Computed values

We ran r2SCAN on NaAlSnPbO<sub>6</sub> (R3) and found that its CBM effective mass is 0.28 m_e.

When Ca<sub>4</sub>Nb<sub>2</sub>Se<sub>9</sub> (P6<sub>3</sub>/m) is calculated with PBEsol, the CBM effective mass is 0.56 m_e.

We ran LDA on InBN<sub>2</sub> (P-4m2) and found that its CBM effective mass is 0.17 m_e.

We ran HSE06+D3(BJ) on Sb<sub>4</sub>Se<sub>4</sub>ICl<sub>3</sub> (Cm) and found that its CBM effective mass is 0.27 m_e.

When Rb<sub>2</sub>NaAlF<sub>6</sub> (P-3m1) is calculated with r2SCAN, the CBM effective mass is 0.59 m_e.

When NaLiZrF6 (P312) is calculated with vdW-DF3-opt2 (remark: doubtful), the CBM effective mass is 5.92 m_e.

When HfPtO4 (I41md) is calculated with LDA, the CBM effective mass is 0.97 m_e.

We ran MGGAC on SnC<sub>2</sub>N<sub>2</sub>O<sub>2</sub> (P-1) (remark: doubtful) and found that its CBM effective mass is 1.00 m_e.